Computed values

1. trigonal Ga4PSb3 (P3m1, No. 156): LDA density of states within about 0.2 eV of the Fermi level 0.054 states/eV per atom
2. tetragonal AlLa2Te (P4/mmm, No. 123): TM density of states within about 0.2 eV of the Fermi level 0.784 states/eV per atom, mean Fermi velocity 3.205 10⁵ m/s
3. Ta2NbRu (P4/mmm), -0.75% biaxial strain in the (100) plane: LDA density of states within about 0.2 eV of the Fermi level 0.507 states/eV per atom, mean Fermi velocity 5.689 10⁵ m/s, energy relative to the unstrained cell 2.065 meV/atom, mean in-plane stress, positive in tension -2.766 GPa
4. orthorhombic Ni5Hf (Cmmm, No. 65), -3% biaxial strain in the (100) plane: r²SCAN+SOC (remark: doubtful: the average over energy may be far from the value at the Fermi level itself, and can even change the other way) density of states within about 0.2 eV of the Fermi level 0.942 states/eV per atom
5. tetragonal Ir2NiTa (I-4m2, No. 119): WC density of states within about 0.2 eV of the Fermi level 1.195 states/eV per atom, mean Fermi velocity 2.018 10⁵ m/s
6. La3CuN3 (P4/mmm): PBEsol density of states within about 0.2 eV of the Fermi level 0.217 states/eV per atom, shear modulus (Hill average) 63.58 GPa, Young's modulus (Hill average) 162.9 GPa, elastic constant C11 202.4 GPa, elastic constant C12 88.67 GPa, elastic constant C13 63.26 GPa
7. YCd2 (P6/mmm): r²SCAN-L density of states within about 0.2 eV of the Fermi level 0.708 states/eV per atom, mean Fermi velocity 5.320 10⁵ m/s
8. NbPt (P4/mmm): r²SCAN density of states within about 0.2 eV of the Fermi level 0.571 states/eV per atom, mean Fermi velocity 6.382 10⁵ m/s
9. hexagonal V2CGe (P63/mmc, No. 194), at 6 GPa: revTPSS density of states within about 0.2 eV of the Fermi level 0.614 states/eV per atom
10. YPd2Sn (Fm-3m), at 7.5 GPa: AM05 density of states within about 0.2 eV of the Fermi level 0.498 states/eV per atom, mean Fermi velocity 4.995 10⁵ m/s
11. rhombohedral In4CuP4Se (R3m, No. 160): HSE06 density of states within about 0.2 eV of the Fermi level 0.251 states/eV per atom
12. trigonal VMoS3Se (P3m1, No. 156): SCAN+rVV10 density of states within about 0.2 eV of the Fermi level 0.198 states/eV per atom, spin polarisation near the Fermi level -67.08 %, largest spin moment on one atom 0.985 μB